{"compound": "Th3Co", "space_group": "Pnma", "method": "r²SCAN", "volume per atom [Å³ per atom]": 27}
{"compound": "Ta33Ni7Si8", "space_group": "I422", "method": "r²SCAN", "volume per atom [Å³ per atom]": 16}
{"compound": "ScTi2GeN2", "space_group": "P6_3/mmc", "method": "r²SCAN", "volume per atom [Å³ per atom]": 12}
{"compound": "CsRh4GeSiAs", "space_group": "P4/nmm", "method": "r²SCAN", "volume per atom [Å³ per atom]": 21}
{"compound": "BaLaYSnOS", "space_group": "P4/nmm", "method": "r2SCAN+rVV10", "volume per atom [Å³ per atom]": 27}
{"compound": "Sn3Ta7O20", "space_group": "C2/c", "method": "r²SCAN", "volume per atom [Å³ per atom]": 13}
{"compound": "TiMo3C4", "space_group": "R3m", "method": "r²SCAN", "volume per atom [Å³ per atom]": 10}
{"compound": "BiAsS3", "space_group": "Pnma", "method": "r2SCAN+rVV10", "volume per atom [Å³ per atom]": 25}
{"compound": "Pt2Ga3Ge", "space_group": "Pn-3m", "method": "r²SCAN", "volume per atom [Å³ per atom]": 18}
{"compound": "Hg2CdZnTe4", "space_group": "R3m", "method": "r2SCAN+rVV10", "volume per atom [Å³ per atom]": 33}
{"compound": "KNaSr2Ti2Ta2N8", "space_group": "Pm", "method": "r²SCAN", "volume per atom [Å³ per atom]": 15}
{"compound": "Ag3InF6", "space_group": "R3", "method": "r2SCAN+rVV10", "volume per atom [Å³ per atom]": 14}